Calculated properties

Within PBEsol, Rh2/Ti(0001) (energetically best arrangement flat on the substrate) (remark: includes a change of the slab's own moment; the program warned about an electronic state; the slab's magnetism may be an artefact) is found to have a shortest Rh-Rh distance in the cluster of 3.06 Å, a shortest distance to a surface Ti atom of 2.32 Å, a sum of the Hirshfeld spin moments of the cluster atoms of 0.0 μ_B and a cluster–substrate binding energy excluding the relaxation of the detached cluster (positive = bound) of 13.41 eV. Rh_5 cluster on β-Si₃N₄(101̄0) with 4.5 NH₂ and 4.5 NH groups per nm² (most favorable stacked or standing-up configuration) was studied in r2SCAN+rVV10 (remark: may include a change of the surface itself; an atom lies within the surface), where its shortest Rh-Rh distance in the cluster equals 2.36 Å, its shortest distance to a surface N atom equals 2.13 Å, its Bader charge transfer from the cluster to the support (positive when the cluster loses electrons) equals -0.43 e, its sum of the Hirshfeld spin moments of the cluster atoms equals 1.0 μ_B and its cluster–substrate binding energy excluding the relaxation of the detached cluster (positive = bound) equals 5.04 eV. a 3-atom Rh cluster on Si(100)-(2×1), with one F on each dimer atom (lowest form found, including any reaction with the surface) was studied in r2SCAN+rVV10 (remark: may include a change of the surface itself; an atom lies within the surface; it reacts with the surface, and a lower structure may well be missing), where its shortest Rh-Rh distance in the cluster equals 2.73 Å, its shortest distance to a surface Si atom equals 2.22 Å, its Bader charge transfer from the cluster to the support (positive when the cluster loses electrons) equals -3.15 e, its sum of the Hirshfeld spin moments of the cluster atoms equals 0.4 μ_B and its cluster–substrate binding energy excluding the relaxation of the detached cluster (positive = bound) equals 12.90 eV. an adsorbed rhodium cluster of 6 atoms on clean NiAl(110) (energetically best arrangement flat on the substrate) was studied in r2SCAN+rVV10, where its shortest Rh-Rh distance in the cluster equals 2.57 Å, its shortest distance to a surface Al atom equals 2.35 Å, its Bader charge transfer from the cluster to the support (positive when the cluster loses electrons) equals -4.56 e, its sum of the Hirshfeld spin moments of the cluster atoms equals 3.4 μ_B and its cluster–substrate binding energy excluding the relaxation of the detached cluster (positive = bound) equals 17.07 eV. a 6-atom Rh cluster on bare α-Al2O3(0001) (lowest flat-lying form) was studied in r2SCAN+rVV10 (remark: the flat form isn't level), where its shortest Rh-Rh distance in the cluster equals 2.42 Å, its shortest distance to a surface O atom equals 2.12 Å, its Bader charge transfer from the cluster to the support (positive when the cluster loses electrons) equals -0.41 e, its sum of the Hirshfeld spin moments of the cluster atoms equals 5.7 μ_B and its cluster–substrate binding energy excluding the relaxation of the detached cluster (positive = bound) equals 7.55 eV. an adsorbed rhodium cluster of 5 atoms on clean TaC(100) (most favorable stacked or standing-up configuration) was studied in r2SCAN+rVV10, where its shortest Rh-Rh distance in the cluster equals 2.57 Å, its shortest distance to a surface C atom equals 1.92 Å, its Bader charge transfer from the cluster to the support (positive when the cluster loses electrons) equals -1.41 e, its sum of the Hirshfeld spin moments of the cluster atoms equals 0.0 μ_B and its cluster–substrate binding energy excluding the relaxation of the detached cluster (positive = bound) equals 14.53 eV. Within r2SCAN+rVV10, Rh_2 cluster on Ge(100)-(2×1) with H on both dimer atoms, one apiece (minimum-energy geometry found, adsorbate–surface reaction allowed) (remark: may include a change of the surface itself; it reacts with the surface, and a lower structure may well be missing) is found to have a shortest Rh-Rh distance in the cluster of 2.70 Å, a shortest distance to a surface H atom of 1.70 Å, a Bader charge transfer from the cluster to the support (positive when the cluster loses electrons) of -0.56 e, a sum of the Hirshfeld spin moments of the cluster atoms of 0.0 μ_B and a cluster–substrate binding energy excluding the relaxation of the detached cluster (positive = bound) of 7.28 eV. Rh_3 supported on single-layer h-BN (most favorable stacked or standing-up configuration) was studied in r2SCAN+rVV10, where its shortest Rh-Rh distance in the cluster equals 2.38 Å, its shortest distance to a surface N atom equals 2.22 Å, its Bader charge transfer from the cluster to the support (positive when the cluster loses electrons) equals 0.07 e, its sum of the Hirshfeld spin moments of the cluster atoms equals 3.0 μ_B and its cluster–substrate binding energy excluding the relaxation of the detached cluster (positive = bound) equals 1.52 eV. Within r2SCAN+rVV10, 4-atom Rh cluster supported on α-cristobalite SiO₂(101) with a single-silanol density of 4.9 nm⁻² (energetically best arrangement flat on the substrate) is found to have a shortest Rh-Rh distance in the cluster of 2.30 Å, a shortest distance to a surface O atom of 2.18 Å, a Bader charge transfer from the cluster to the support (positive when the cluster loses electrons) of 0.05 e, a sum of the Hirshfeld spin moments of the cluster atoms of 3.9 μ_B and a cluster–substrate binding energy excluding the relaxation of the detached cluster (positive = bound) of 1.74 eV. a 4-atom Rh cluster on monolayer MoTe2 (lowest heaped or upright form) was studied in r2SCAN+rVV10, where its shortest Rh-Rh distance in the cluster equals 2.40 Å, its shortest distance to a surface Te atom equals 2.48 Å, its Bader charge transfer from the cluster to the support (positive when the cluster loses electrons) equals -0.80 e, its sum of the Hirshfeld spin moments of the cluster atoms equals 1.6 μ_B and its cluster–substrate binding energy excluding the relaxation of the detached cluster (positive = bound) equals 7.80 eV. a 2-atom Rh cluster on θ-TaN(0001) with a full layer of NH in the sites of the next N (most favorable stacked or standing-up configuration) was studied in PBEsol (remark: an idealized termination), where its shortest Rh-Rh distance in the cluster equals 2.26 Å, its shortest distance to a surface N atom equals 2.04 Å, its Bader charge transfer from the cluster to the support (positive when the cluster loses electrons) equals 0.11 e, its sum of the Hirshfeld spin moments of the cluster atoms equals 2.1 μ_B and its cluster–substrate binding energy excluding the relaxation of the detached cluster (positive = bound) equals 1.88 eV.